{"compound": "a-SiO2 (4.1 OH/nm²)", "system": "N atom (in C6H16HfN2; bonded to 2 C and Hf; one of 2 alike) of the adsorbed product of the step O-H* + O-Hf(NEtMe)3* → (O)2Hf(NEtMe)2* + HNEtMe (earlier: Hf(NEtMe)4 binds at O-H and loses NEtMe as HNEtMe), coverage 0.69 per nm²", "method": "r²SCAN on r²SCAN+rVV10 geometries", "remark": "one small patch, and a learned potential made the glass; the surface is metastable, as it has a lower form; the product may have lower forms", "N Bader charge (ground state) [e]": -1.28, "Bader charge on N in the core-hole state, including the charge of the hole [e]": -1.19, "adsorbate Bader electron gain in the core-hole state (overstates charge transfer)": 0.14, "spread of the N 1s initial-state shifts across like atoms (highest minus lowest) [eV]": 0.23}
{"compound": "a-Si3N4 with 4.3 NH2 sites and 4.3 NH sites per nm² of surface", "system": "surface N atom (bonded to 2 H and Si, and to Al of the adsorbate; 0.9 Å below the adsorbate-free surface's top heavy atom) beside intact adsorbed AlMe2(OiPr), coverage 0.86 per nm²", "method": "r²SCAN on r²SCAN+rVV10 geometries", "remark": "one small patch, and a learned potential made the glass; the surface is metastable, as it has a lower form", "N Bader charge (ground state) [e]": -1.70, "Bader charge on N in the core-hole state, including the charge of the hole [e]": -1.50}